Calculated properties

| Formula | System | Method | Remark | Thermochemical onset at 0 K [eV] |
|---|---|---|---|---|
| gas-phase ion-pair formation e⁻ + NiCl2(SMe2) → NiCl(SMe2)⁺ + Cl⁻ + e⁻ | - | ωB97M-V//ωB97X-D3(BJ) | not checked against measurements | 7.40 |
| gas-phase ion-pair formation e⁻ + GaMe(NH3) → Ga(NH3)⁺ + CH3⁻ + e⁻ | - | ωB97M-V//ωB97X-D3(BJ) | not checked against measurements | 7.52 |
| the gas-phase dissociative electron attachment e⁻ + TaO(OH)2 → TaO(OH)⁻ + OH | - | CCSD(T)//ωB97X-D3(BJ) | not checked against measurements | 4.27 |
| gas-phase dissociative electron attachment e⁻ + InMe2(nPr) → InMe2 + nPr⁻ | - | r²SCAN-D4//ωB97X-D3(BJ) | not checked against measurements | 2.44 |
| O2CH⁻ formation via the gas-phase ion-pair process Li(O2CH) + e → O2CH⁻ + Li⁺ + e | - | CCSD(T)//ωB97X-D3(BJ) | not checked against measurements | 7.27 |
| gas-phase Mo(CO)⁺ production via e⁻ + Mo(CO)(NO) → Mo(CO)⁺ + NO + 2e⁻ | - | ωB97M-V//ωB97X-D3(BJ) | not checked against measurements; unsure, as CCSD(T) disagrees; a ground state's spin is unsure | 8.68 |
| dissociative attachment of a free electron to BaH2 (gas phase, products BaH⁻ and H) | - | B2GP-PLYP-D3(BJ)//ωB97X-D3(BJ) | not checked against measurements | 1.56 |
| the gas-phase dissociative ionization e⁻ + MgH(OH) → MgH + OH⁺ + 2 e⁻ | - | ωB97M-V//ωB97X-D3(BJ) | not checked against measurements | 17.75 |
| gas-phase ion-pair formation e⁻ + SeMeBr → SeMe⁺ + Br⁻ + e⁻ | - | CCSD(T)//ωB97X-D3(BJ) | not checked against measurements | 7.74 |
| gas-phase ion-pair formation e⁻ + HiPr-amd → CH3CHNC(CH3)NHCH(CH3)2⁺ + CH3⁻ + e⁻ | parent molecule: N,N'-diisopropylacetamidine | PBE0-D3(BJ)//ωB97X-D3(BJ) | not checked against measurements | 8.34 |
| the gas-phase dissociative electron attachment e⁻ + SnF2(OH) → SnF(OH) + F⁻ | - | B2GP-PLYP-D3(BJ)//ωB97X-D3(BJ) | not checked against measurements | -0.76 |
| gas-phase ion-pair formation e⁻ + [AlMe2Cl]2 → AlMe2Cl⁺ + AlMe2Cl⁻ + e⁻ | - | PBE0-D3(BJ)//ωB97X-D3(BJ) | not checked against measurements | 10.30 |
| S⁻ formation via the gas-phase ion-pair process OsS + e → S⁻ + Os⁺ + e | - | PBE0-D3(BJ)//ωB97X-D3(BJ) | not checked against measurements; includes a large, rough spin-orbit shift | 10.29 |
| H⁻ formation from gas-phase PbH by electron attachment with loss of atomic Pb | - | B2GP-PLYP-D3(BJ)//ωB97X-D3(BJ) | not checked against measurements; an atom's spin-orbit lowering may be too small | 1.36 |
| gas-phase dissociative ionization e⁻ + Rh(MeCp)2 → Rh(MeCp) + MeCp⁺ + 2 e⁻ | - | ωB97M-V//ωB97X-D3(BJ) | not checked against measurements; a ground state's spin is unsure | 11.72 |
| gas-phase dissociative ionization e⁻ + InMe(NMe2) → InMe⁺ + NMe2 + 2 e⁻ | - | ωB97M-V//ωB97X-D3(BJ) | not checked against measurements | 8.43 |
| gas-phase ion-pair formation e⁻ + TiF4(NHMe2) → TiF3(NHMe2)⁺ + F⁻ + e⁻ | - | r²SCAN-D4//ωB97X-D3(BJ) | not checked against measurements | 8.96 |
| the gas-phase dissociative electron attachment e⁻ + CoCp(CO)(PH3) → CoCp(CO)⁻ + PH3 | - | B2GP-PLYP-D3(BJ)//ωB97X-D3(BJ) | not checked against measurements; the double hybrid and the other functionals disagree | 1.72 |
| the gas-phase dissociative ionization e⁻ + Sr(OH) → Sr⁺ + OH + 2 e⁻ | - | PBE0-D3(BJ)//ωB97X-D3(BJ) | not checked against measurements | 9.70 |
| Cl⁻ formation from gas-phase FeCl by electron attachment with loss of atomic Fe | - | B2GP-PLYP-D3(BJ)//ωB97X-D3(BJ) | not checked against measurements; a ground state's spin is unsure | -0.12 |
| gas-phase dissociative ionization e⁻ + VMe3 → VMe2 + CH3⁺ + 2 e⁻ | - | PBE0-D3(BJ)//ωB97X-D3(BJ) | not checked against measurements | 12.23 |
| H⁻ formation via the gas-phase ion-pair process AsH + e → H⁻ + As⁺ + e | - | ωB97M-V//ωB97X-D3(BJ) | not checked against measurements; an atom's spin-orbit lowering may be too small | 11.63 |
| dissociative attachment of a free electron to Hf(O)H (gas phase, products HfH⁻ and O) | - | B2GP-PLYP-D3(BJ)//ωB97X-D3(BJ) | not checked against measurements | 7.72 |
| gas-phase dissociative ionization e⁻ + LiCp → Li⁺ + Cp + 2 e⁻ | - | B2GP-PLYP-D3(BJ)//ωB97X-D3(BJ) | not checked against measurements | 9.12 |